| Compound | Space group | Case | Method | Remark | Result | lab value |
|---|---|---|---|---|---|---|
| Zr$_{2}$TiSnN$_{4}$Cl$_{4}$ | Fmm2, #42 | 2D sheet, 3L | PBE+D3(BJ) | doubtful | VBM depth below vacuum 6.62 eV | - |
| lithium orthotellurate | R$\bar{3}$, #148 | - | HSE06@PBE | - | calculated minimum direct band gap 4.351 eV | - |
| strontium sulfide | - | (001) surface slab, approx. thickness 9 Å, Ba instead of the outermost Sr | HSE06 | - | VBM depth below vacuum 4.13 eV | - |
| barium disilicide | - | (11$\bar{2}$0) surface slab, ca. 10 Å thick | WC | - | work function φ 3.15 eV | - |
| B2 NiAl | Pm-3m | - | RPBE | - | calculated bandgap 0.00 eV | band gap 0 eV (CsCl structure, metallic, no gap) |
| Hf3ZrMo2N6 | R3 | Nb substituting for Zr, 1 in 4 | r2SCAN | - | density of states within about 0.4 eV of the Fermi energy 0.392 states/eV per atom | - |
| (001) platinum surface | - | film 7.9 angstroms in thickness | PBE+SOC | - | density of states within about 0.2 eV of the Fermi energy 1.722 states/eV per atom | - |
| ordered GeTe$_{0.25}$Se$_{0.75}$ | - | 2D sheet | HSE06 | doubtful: it includes the strain energy of another functional's geometry | mixing energy relative to isostructural GeSe and GeTe sheets 6.719 meV atom⁻¹ | - |